Simulation summary

Crystal	Case	Theory	Remark	gas-phase electronic term ΔE‡_gas of the Gibbs energy of activation at 25 °C [kJ/mol]	Continuum solvation contribution to ΔG‡ at 25 °C [kJ/mol]	Vibrational zero-point term in the activation Gibbs energy at T = 25 °C [kJ/mol]	ΔH_therm contribution to ΔG‡(25 °C) [kJ/mol]	Entropic component of the activation free energy (−TΔS, 25 °C) [kJ/mol]
Si-O bond breaking by F⁻(aq) in SiGe modeled as a SiH2(GeH3)-OH cluster	with 3 extra explicit water molecules and 1 M etchant, via an associative route	ωB97M-V/SMD//B3LYP-D4	this method missed its lab check; rough, as its top isn't a saddle	1.0	27.7	2.2	-0.3	52.3
aqueous Si–H bond cleavage in SiH3-H by H2O with the assistance of NH3	with 3 extra explicit water molecules and 1 M etchant, via an associative route	ωB97M-V/SMD//B3LYP-D4	this method missed its lab check; rough, as its top isn't a saddle	112.4	-55.8	-2.0	-1.8	41.5
Si(CH3)2(NH2)-NHSiH3 + 2 HF reaction (aqueous, Si-N cleavage, SiCN cluster model)	associative mechanism, 3 additional explicit waters, preformed etchant complex at 1 mol/L	ωB97M-V/SMD//B3LYP-D4	this method missed its lab check; ωB97M-V's Si-N barriers are far below those from measured etch rates	93.1	-64.5	1.5	-2.0	5.3
aqueous cleavage of the Si-Si bond of SiH2-SiH2 in the ring SiH2(SiH2)4 (a cluster model of amorphous silicon) by HF	direct mechanism with no adduct intermediate, 3 additional explicit waters, etchant concentration 1 mol/L	ωB97M-V/SMD//B3LYP-D4	this method missed its lab check	90.9	-37.0	0.0	1.2	48.4
Si-O bond breaking by acid hydrolysis (H3O⁺, aqueous) in the Si(OSiH3)(OH)2-OH cluster model of SiO2	with 3 extra explicit water molecules and 1 M etchant, via an associative route	ωB97M-V/SMD//B3LYP-D4	this method missed its lab check; probably too high, as the hydronium must stay beside the bond	-37.1	41.9	7.9	-5.0	63.7
the aqueous cleavage of the Ge-O bond of Ge(OH)3-OGe(OH)3 (a cluster model of GeO2) by acid hydrolysis with H3O⁺	2 further explicit waters, etchant at 1 mol/L, associative path	ωB97M-V/SMD//B3LYP-D4	this method missed its lab check; probably too high, as the hydronium must stay beside the bond	-111.5	83.9	13.4	-2.0	56.5
Si-H bond oxidation by aqueous HO2⁻ (SiGe cluster model SiH(GeH3)(OH)-H)	stepwise oxidation mechanism, 3 additional explicit waters, etchant concentration 1 mol/L	ωB97M-V/SMD//B3LYP-D4	this method missed its lab check; probably too high, as this functional overestimates saddles with a long O-O bond	34.6	26.2	-3.6	-3.0	9.2
the aqueous cleavage of the Ge-O bond of GeH(GeH3)2-OH (a cluster model of germanium) by water	3 further explicit waters, in pure water, associative path	ωB97M-V/SMD//B3LYP-D4	this method missed its lab check	83.9	-24.8	-1.3	0.7	42.8